## alpha-V2O5 (Pmmn), sheet, 1 layer
PBE+D3(BJ) results
E_vac − E_CBM: 6.66 eV
experiment: V2O5 (Pmmn): electron affinity = 6.46 eV

## tetragonal ordered Hf0.5Ti0.5O2(100) slab (I-4m2), 5.8 Å slab
DFT (PBEsol) results
E_vac − E_CBM: 4.12 eV

## NaLi2Sc3N3Cl3 (Cm), (010) surface, 15.0 Å film
DFT (PBEsol) results
E_vac − E_CBM: 2.10 eV

## In2PAs (I-42d), (110) surface, 8.4 Å film
HSE06@PBE results
E_vac − E_CBM: 3.74 eV

## Al5In3Ga4Te2Se10, two-dimensional crystal
HSE06 hybrid DFT results
remark: doubtful
E_vac − E_CBM: 3.54 eV

## Te, film with its surfaces parallel to the (10-11) planes, ≈10 Å thick, Te → Se substitution at the outermost Te sites
DFT (PBEsol) results
E_vac − E_CBM: 4.78 eV

## InGaAlAs3, film with its surfaces parallel to the (100) planes, ~8 Å slab cut parallel to the {100} planes of the tetragonal parent structure
HSE06@PBE results
E_vac − E_CBM: 3.75 eV

## ZnS, (110) film, about 10 Å thick, with Se for the outermost S
DFT (PBEsol) results
E_vac − E_CBM: 3.58 eV